Se migration by the vacancy mechanism in zinc-blende GaP (F-43m) (path: the lowest for long-range travel, on P's site, paired with a vacancy of P, charge -2) was studied in r2SCAN meta-GGA (remark: a rival form or path lies close; it may have changed its form; not checked against measurements), where its minimum hopping barrier among orientations at ε_biaxial = -2% in the (001) plane equals 3.046 eV.